amorphous InGaZnO4 with a low mass density of 4.75 g cm⁻³, O atom (bonded to 2 Ga and 1 Zn; to 1 In, 1 Ga and 1 Zn without the defect; 2.14 Å from the defect) at an O vacancy (charge +2; the missing O was bonded to 2 In, 1 Ga and 1 Zn; nearest metals Ga at 2.1 Å, In at 2.2 Å, In at 2.7 Å, Zn at 2.9 Å and Ga at 3.1 Å)
functional: r2SCAN
remark: such values missed their lab check; a learned potential made the glass; includes a lasting rearrangement of the glass
¹⁷O quadrupole coupling C_Q (eQV_zz/h): 4.61 MHz
η (EFG): 0.77